According to r2SCAN+rVV10, HgPrCsSe₃ (Cmcm) (calculated at 300 K) has a phonon frequency below which 50% of the heat is carried of 28 cm-1 and a phonon frequency below which 90% of the heat is carried of 84 cm-1.
At the r²SCAN level, Li₂Cu₃Se₄O₁₄ (C2/c) (calculated at 300 K) shows a phonon frequency below which 50% of the heat is carried of 38 cm-1 and a phonon frequency below which 90% of the heat is carried of 99 cm-1.
According to r2SCAN+U, GaInNiF₆ (P312) (calculated at 300 K) has a phonon frequency below which 50% of the heat is carried of 102 cm-1 and a phonon frequency below which 90% of the heat is carried of 230 cm-1.
At the r²SCAN level, lithium zinc germanate (Pc) (calculated at 600 K) shows a phonon frequency below which 50% of the heat is carried of 64 cm-1 and a phonon frequency below which 90% of the heat is carried of 128 cm-1.
According to r²SCAN, V₂Ca₃O₃S₄ (P6₃) (calculated at 600 K) has a phonon frequency below which 50% of the heat is carried of 45 cm-1 and a phonon frequency below which 90% of the heat is carried of 194 cm-1.
At the r²SCAN level, MnNaSb (P4/nmm) (calculated at 300 K) shows a phonon frequency below which 50% of the heat is carried of 43 cm-1 and a phonon frequency below which 90% of the heat is carried of 102 cm-1.
According to r²SCAN, Ca₇H₁₂Cl₂ (P6̄) (calculated at 600 K) has a phonon frequency below which 50% of the heat is carried of 91 cm-1 and a phonon frequency below which 90% of the heat is carried of 165 cm-1.
According to r²SCAN, Mg3MoO6 (R3) (at 300 K) has a phonon frequency below which 50% of the heat is carried of 81 cm-1 and a phonon frequency below which 90% of the heat is carried of 208 cm-1.
At the r2SCAN+rVV10 level, Sr4CaTe5 (I4/mmm) (at 600 K) shows a phonon frequency below which 50% of the heat is carried of 53 cm-1 and a phonon frequency below which 90% of the heat is carried of 93 cm-1.
According to r2SCAN+U, MnZn₂O₃ (Cc) (calculated at 300 K) has a phonon frequency below which 50% of the heat is carried of 68 cm-1 and a phonon frequency below which 90% of the heat is carried of 146 cm-1.
At the r2SCAN+rVV10 level, europium(II) bromide (P4/n) (calculated at 300 K) shows a phonon frequency below which 50% of the heat is carried of 23 cm-1 and a phonon frequency below which 90% of the heat is carried of 106 cm-1.
At the r2SCAN+rVV10 level, Ni3P2Se8 (P-3m1) (at 300 K) shows a phonon frequency below which 50% of the heat is carried of 28 cm-1 and a phonon frequency below which 90% of the heat is carried of 100 cm-1.